First-principles data

cubic BiF₃, starting from the P-43m structure by LDA → E_form -2.33 eV atom⁻¹ [measured: formation enthalpy -910.4 kJ/mol (cubic, 298 K)]
Cd2PCl (P3m1) by PBEsol → E_form -0.34 eV atom⁻¹
zirconium niobium germanide ZrNbGe₄ (#22) by PBEsol → E_form -0.53 eV atom⁻¹
zirconium hafnium oxide Zr₃HfO₈ (#25) by MACE-MPA-0 (machine-learned potential) → E_form -3.54 eV atom⁻¹
VWCAs (R3m) by PBE → E_form -0.22 eV atom⁻¹
Mo₄S₂Se₃Te₃ (#6) by LDA (remark: doubtful: it includes the strain energy of another functional's geometry) → E_form -0.55 eV atom⁻¹
ReSTe (#160) by LDA → E_form -0.11 eV atom⁻¹
Bi₄SSe₃I₄ (#6) by PET-MAD-S 1.6+D3(BJ) (machine-learned potential) → E_form -0.63 eV atom⁻¹